DFT results

At the r2SCAN+U+rVV10 level, CuFeBr<sub>2</sub>Cl<sub>2</sub> (P1, triclinic) shows a volume of 25.7 Å³ per atom.

According to r²SCAN, Ti<sub>4</sub>Ta<sub>2</sub>Nb (P-1, triclinic) has a states at the Fermi level of 1.41 per eV per atom.

At the r²SCAN level, La<sub>3</sub>Pd<sub>3</sub>Al<sub>8</sub> (Immm, orthorhombic) shows a permittivity at 633 nm (ε1) of -2.1 and a permittivity at 633 nm (ε2) of 27.

According to r²SCAN, Hf<sub>4</sub>Co<sub>3</sub>Ru (I4/mmm, tetragonal) has a bulk modulus of 163 GPa.

At the r²SCAN level, Hf<sub>3</sub>Zr<sub>2</sub>Al (Cmmm, orthorhombic) shows an electrons per atom (filled shells, Hf 5d) of 3.0, a band centre from the Fermi level (filled shells, Hf 5d) of -1.56 eV, an electrons per atom (filled shells, Zr 4d) of 3.1, a band centre from the Fermi level (filled shells, Zr 4d) of -1.54 eV, an electrons per atom (filled shells, Al 3p) of 2.5 and a band centre from the Fermi level (filled shells, Al 3p) of -2.41 eV.

At the r2SCAN shifted to the HSE06 gap + SOC level, potassium iodoplatinate (K<sub>2</sub>PtI<sub>6</sub>) (P4/mnc, tetragonal) shows a refractive index at long wavelengths of 2.60, an electronic permittivity of 6.78, a refractive index at 589 nm of 3.38, a birefringence at long wavelengths of 0.230, a birefringence at 589 nm of 0.589 and an onset of direct absorption at 1 per μm of 1.31 eV.

At the r²SCAN level, HfPd<sub>6</sub>Te (P4/mmm, tetragonal) shows a shear modulus of 47.7 GPa, a Young's modulus of 130 GPa, a Poisson ratio of 0.36, a density of 12 g/cm³, a hydrostatic bulk modulus of 155 GPa and a universal anisotropy index of 0.38.

At the r²SCAN level, Ca<sub>2</sub>Mg<sub>3</sub>In (R-3m, rhombohedral) (remark: metallic, and in good metals electrons carry most of the heat) shows a bulk over shear modulus of 1.43, a longitudinal sound speed of 5.02 km/s, a transverse sound speed of 3.02 km/s, a mean sound speed of 3.34 km/s, a Debye temperature of 330 K and a minimum lattice thermal conductivity of 0.68 W/(m K).

According to r²SCAN, Zr<sub>2</sub>S (Pnma, orthorhombic) has a resistivity times mean free path along worst axis of 40.5 ×10⁻¹⁶ Ω m².

At the HSE06 level, Sr3US6 (R-3c, no. 167) shows a calculated band gap of 2.12 eV.

At the r²SCAN level, Ca<sub>2</sub>CuZn<sub>2</sub>As<sub>3</sub> (P6<sub>3</sub>/mmc, hexagonal) shows an electron mass (in the ab plane) of 0.12 m_e and an electron mass (along c) of 15 m_e.

At the r²SCAN level, La<sub>2</sub>MgRh<sub>3</sub>As<sub>4</sub> (P-4m2, tetragonal) shows a mean interband ε2 from 800 to 2500 nm of 23.

According to r2SCAN+rVV10, Na<sub>2</sub>USnTe<sub>4</sub> (P2/m, monoclinic) has an electron density of states mass of 3.7 m_e, an effective density of conduction states at 300 K of 1.8e+20 per cm³, a distance to the next conduction band of its spin of 0.18 eV, a distance to the conduction bottom of the other spin of 1.04 eV, a hole mass of 0.48 m_e and a hole density of states mass of 0.48 m_e.

At the r2SCAN+rVV10 level, C7H5CuN4S (P21/c) shows an electron mass within layers of 5.4 m_e, an electron density of states mass of 5.9 m_e, an effective density of conduction states at 300 K of 3.6e+20 per cm³, a distance to the next conduction band of 0.00 eV, a hole mass of 3.9 m_e and a hole mass within layers of 2.6 m_e.

At the r²SCAN level, Ca<sub>4</sub>Pd<sub>3</sub>Si (Pmm2, orthorhombic) (remark: metallic, and in good metals electrons carry most of the heat) shows a bulk over shear modulus of 2.40, a longitudinal sound speed of 4.13 km/s, a transverse sound speed of 2.14 km/s, a mean sound speed of 2.39 km/s, a Debye temperature of 246 K and a minimum lattice thermal conductivity of 0.56 W/(m K).

At the r²SCAN level, Pu<sub>2</sub>Os<sub>3</sub>Si (R-3m, rhombohedral) shows a mean Bader charge (Pu) of 1.23 e, a mean Bader charge (Os) of -0.88 e and a mean Bader charge (Si) of 0.18 e.

According to r2SCAN+rVV10, C<sub>12</sub>H<sub>12</sub>Br<sub>2</sub>N<sub>2</sub>Zn (P-1, triclinic) has an electrons per atom (filled shells, C 2p) of 2.9, a band centre from the valence band top (filled shells, C 2p) of -4.57 eV, an electrons per atom (filled shells, Br 4p) of 5.7 and a band centre from the valence band top (filled shells, Br 4p) of -0.51 eV.

According to r²SCAN, MgZr2Ir2 (P4/mbm) has an interband ε2 (0.5 eV) of 59, an interband ε2 (0.75 eV) of 33, an interband ε2 (1 eV) of 25, an interband ε2 (1.25 eV) of 22, an interband ε2 (1.5 eV) of 19 and an interband ε2 (2 eV) of 16.

According to r2SCAN+rVV10, CsKSnSe2S (C2/m) has a quadrupole coupling size (S) of 21.1 MHz and a highest NQR line (S) of 10.9 MHz.

According to r²SCAN, ZrTi<sub>3</sub> (Pmmn, orthorhombic) has a nearest neighbours (Ti–Ti) of 2.91 Å and a nearest neighbours (Zr–Ti) of 2.99 Å.

At the r²SCAN level, CuMgO2 (P21/m) shows an energy above hull of 67 meV/atom, a cohesive energy of 4.63 eV/atom and a density of 5.03 g/cm³.

According to r2SCAN+rVV10, C<sub>7</sub>H<sub>7</sub>BrN<sub>2</sub>S (P-1, triclinic) has a mean Bader charge (C) of 0.17 e, a mean Bader charge (H) of 0.24 e, a mean Bader charge (N) of -1.32 e, a mean Bader charge (S) of -0.15 e and a mean Bader charge (Br) of -0.09 e.

According to r²SCAN, Hf4CN3 (R-3m) has a shear modulus of 180 GPa, a Young's modulus of 443 GPa, a Poisson ratio of 0.23, a density of 13.5 g/cm³, a hydrostatic bulk modulus of 271 GPa and a universal anisotropy index of 0.15.

At the r²SCAN level, Zr<sub>2</sub>N<sub>2</sub>Te (P-3m1, trigonal) shows a states at Fermi level with spin-orbit coupling of 0.10 per eV per atom.

According to HSE06, MgInGaO<sub>4</sub> (R3m, rhombohedral) has a calculated least direct gap of 3.91 eV and a calculated band gap with spin-orbit coupling of 3.75 eV.

At the r2SCAN+rVV10 level, BiInSn<sub>2</sub>Br<sub>8</sub> (P-1, triclinic) shows an energy of formation of -0.76 eV per atom.

According to r2SCAN+rVV10 shifted to the HSE06 gap, C<sub>13</sub>SbN<sub>2</sub>H<sub>11</sub>Br<sub>2</sub> (Cm, monoclinic) has a refractive index at 589 nm (at 47° from a) of 1.69, a refractive index at 589 nm (at 38° from c) of 2.14 and a refractive index at 589 nm (along b) of 2.37.

According to r²SCAN, Y<sub>5</sub>In<sub>2</sub>Si<sub>2</sub> (Cmce, orthorhombic) has a reflectance (450 nm) of 43 %, a reflectance (550 nm) of 47 %, a reflectance (633 nm) of 50 % and a reflectance (650 nm) of 50 %.

According to r²SCAN, CsNF6 (R-3m) has a field gradient Vzz (Cs) of 5.00 ×10²¹ V/m², a field gradient's asymmetry (Cs) of 0.00, a quadrupole coupling size (Cs) of 0.414 MHz, a highest NQR line (Cs) of 0.089 MHz, a field gradient Vzz (N) of -0.035 ×10²¹ V/m² and a field gradient's asymmetry (N) of 0.00.

According to r²SCAN, Sr<sub>2</sub>Mg<sub>5</sub>In<sub>3</sub> (Ibam, orthorhombic) has a states at the Fermi level of 0.54 per eV per atom.

At the r2SCAN+rVV10 level, KBaSbS4 (P21/m) shows an energy of formation of -1.23 eV per atom.

At the r²SCAN level, La<sub>4</sub>Zn<sub>3</sub>Al (R-3m, rhombohedral) shows an elastic constant (C11) of 89.6 GPa, an elastic constant (C12) of 31.4 GPa, an elastic constant (C13) of 23.5 GPa, an elastic constant (C33) of 97.8 GPa, an elastic constant (C44) of 22.5 GPa and an elastic constant (C14) of -10.4 GPa.